compound & symmetry & case & method & remark & result \\
\hline
polar orthorhombic (Pca21) HfO2 with Y on 6.25% of the cation sites and Ta on 6.25% of the cation sites & - & stress-free, one quasi-random Hf28Y2Ta2O64 cell & DFT (r2SCAN) & not checked against measurements & a-axis length 5.255 Å; cell parameter b 5.042 Å; unit-cell dimension along the c axis 5.071 Å \\
InP & F$\bar{4}$3m, No. 216 & under a constant hydrostatic pressure of 4 GPa, in shear on (111) along [11-2], other stresses relaxed, stress and strain counted from the hydrostatic state & DFT (r2SCAN) & - & strain perpendicular to the slip plane at a shear strain of 21% -0.5 %; strain perpendicular to the slip plane at a shear strain of 24.5% -0.8 %; strain perpendicular to the slip plane at a shear strain of 28% -1.2 %; strain perpendicular to the slip plane at a shear strain of 31.5% -1.5 %; strain perpendicular to the slip plane at a shear strain of 35% -2.0 %; strain perpendicular to the slip plane at a shear strain of 38.5% -2.5 % \\
a 3-layer stack of InSe in AbbA CaaC AbbA stacking & - & sites lettered from the bottom, anions in capitals & HSE06-D3(BJ) on r2SCAN+rVV10 geometries & not checked against measurements & Δφ (electrostatic potential in vacuum, above minus below) 0.0 mV; vertical 2D polarization (up is positive) 0.000 pC/m \\
non-crystalline In$_2$O$_3$ & - & O atom (bonded to 4 In; 3.48 Å from the defect) at interstitial H (charge -1; as a hydroxyl; nearest metals In at 2.3 Å, In at 2.6 Å, In at 2.7 Å, In at 2.8 Å and In at 3.0 Å) & HSE06 on r2SCAN geometries & such values missed their lab check; a learned potential made the glass; it may ionize in a larger cell; metals trap two of the electrons, and in HSE06 such forms are almost never as stable as charge +1; includes a lasting rearrangement of the glass & C_Q(¹⁷O) -1.26 MHz \\
ZrCl$_4$ on (2×1) Si$_{0.5}$Ge$_{0.5}$(100) with the dimer dangling bonds saturated by hydrogen, one H per dimer atom & - & coverage 0.82 per nm², intact & RPBE-D3//r2SCAN+rVV10 & not checked against measurements; one random arrangement of the alloy & adsorption energy (negative if bound) -0.50 eV \\
gaseous CrOF & - & name: fluorooxochromium & ωB97M-V//ωB97X-D3(BJ) & - & E(anion, optimized) − E(anion, neutral geometry) -0.26 eV \\
silylated SiO$_2$ (α-cristobalite, (101) face) with 2.4 –OSi(CH₃)₃ and 2.4 residual OH per nm² & - & O atom (in OH; bonded to H, and to Si of the surface; donating an H bond to O) of reacted H2O2 (split into CH4O (with CH3 from the slab, with no bond to the surface) and OH (on Si)), coverage 0.61 per nm² & HSE06 ΔSCF on r2SCAN+rVV10 geometries & not checked against measurements; one of several forms of this termination; other products may be lower & ΔE$_B$(O 1s) relative to gas-phase H$_2$O$_2$ (O bonded to H and O) -4.70 eV \\
tetragonal (P42/nmc) Hf0.5Zr0.5O2 with Sn on 6.25% of the cation sites & - & clamped to the polar phase's (001) plane at -2% biaxial strain, in its own lowest orientation, one quasi-random Hf15Zr15Sn2O64 cell & HSE06 on r2SCAN+rVV10 geometries & not checked against measurements; the tetragonal cell is distorted, and is tetragonal only on average & calculated electronic band gap (counting any defect levels) 5.7 eV \\
Si$_{22}$C$_{22}$O$_{33}$H$_{66}$ supercell representing low-k OSG (SiCOH) with one terminal methyl per Si & - & one CO2 molecule, at one cell's bottleneck, centred 1.48 Å from the nearest atom of the undisturbed glass, closest contact O to H 2.48 Å, at the transition state & r2SCAN+rVV10 & the glass is a bond-switching model & ω$_{harm}$ of the guest (7th highest mode, fixed host) 120 cm-1; ω$_{harm}$ of the guest (8th highest mode, fixed host) 80 cm-1 \\
non-crystalline InGaZnO$_4$ & - & O vacancy (charge +1; the missing O was bonded to 2 Ga and 1 Zn; nearest metals Ga at 1.1 Å, Zn at 2.1 Å, Ga at 2.8 Å, Ga at 3.0 Å and Ga at 3.2 Å) & HSE06 on r2SCAN geometries & not checked against measurements; a learned potential made the glass; this form is never the stable one in HSE06 & second-moment width √M$_2$ of the full In, Ga and H ESR hyperfine envelope 186.1 mT; standard deviation of the complete electron paramagnetic resonance line shape from hyperfine coupling to all indium, gallium and hydrogen nuclei but the single largest contributor 3.1 mT; fractional spin participation ratio in a supercell of approximately 170 atoms 0.020 \\
NiSi & Pnma, No. 62 & vacancy-mediated Mg diffusion, on Si's site, paired with a vacancy of Si, axes b < a < c & DFT (r2SCAN) & - & net atomic charge of Mg from Bader analysis, lowest-energy state 1.60 e; magnetic moment of Mg in the lowest-energy state 0.0 μB; relaxation volume Ω$_{rel}$ of the lowest-energy state -2.6 Å^3; minimum Mg-Ni distance in the ground state 2.44 Å; minimum Mg-Si distance in the ground state 2.70 Å \\
a shorted capacitor of tetragonal (P4mm) PbZr0.5Ti0.5O3 (001) between Al(001) electrodes & - & 17 cation planes thick, ending in (Zr,Ti)O2, ordered alloy, fcc Al strained to fit the film, abrupt single-domain model & RPBE on r2SCAN+rVV10 geometries & not checked against measurements; carriers spilled into the film in r2SCAN+rVV10, so barriers and fields reflect a pinned band edge, not the interface & out-of-plane electric field E$_z$ inside the film (negative if antiparallel to P) 2.2 MV/cm \\